At the SevenNet-l3i5 (machine-learned potential) level, ScAgCuMg (F-43m) shows an incompressibility of 73 GPa.
According to r2SCAN+SOC, InAsS (P21/m) has a V/N of 22.1 Å3/atom.
At the PET-OMAD-S (machine-learned potential) level, GaBP2 (P-4m2, no. 115) shows a stiffness matrix element C44 of 86.84 GPa, a VRH Poisson's ratio of 0.245, an empirical-model Hv of 10.67 GPa, a vL (polycrystal) of 7.378 km/s, a polycrystalline transverse sound velocity of 4.290 km/s and a Debye temperature from elastic constants of 569.5 K.
At the r2SCAN+SOC level, V2In (I4/mmm) (-3% biaxial strain in the (001) plane) shows an average DOS within approximately ±0.2 eV of the Fermi level of 0.600 states/eV per atom, a mean Fermi speed of 4.014 10⁵ m/s, an E_strain of 26.75 meV/atom and a ⟨σ∥⟩ (tension positive) of -9.251 GPa.
According to GGA-PBEsol, Cd2MgSeTe2 (C2, no. 5) has a heat of formation of -0.52 eV/atom.
At the r2SCAN-L level, CdHgZn4Te6 (P3m1) shows a V/N of 31.2 Å3/atom.
According to r²SCAN, Ba2LiO2Br (R-3m, no. 166) (remark: without LO-TO splitting) has a highest phonon wavenumber at q = 0 (without LO–TO splitting) of 810 cm^-1.
According to PET-OMAD-S+D3(BJ) (machine-learned potential), Cs2TeBr4I2 (C2/m, no. 12) has a V/N of 35.3 Å3/atom.
According to MACE-MPA-0 (machine-learned potential), In5GaP4Sb2 (C222, no. 21) (+1% uniaxial strain along [010], other dimensions held) has an E_strain of 0.642 meV/atom and a uniaxial stress σ (positive in tension) of 0.726 GPa.
According to MACE-MPA-0 (machine-learned potential), Cs2TlPO4 (Imm2, no. 44) has a heat of formation of -2.04 eV/atom.
At the DD-RSH-CAM level, MgScInS4 (Imma, no. 74) shows a computed smallest direct gap of 2.127 eV.
At the GGA-PBEsol level, KAuI2 (potassium diiodoaurate) (P63/mmc, no. 194) shows a static dielectric constant κ of 4.1.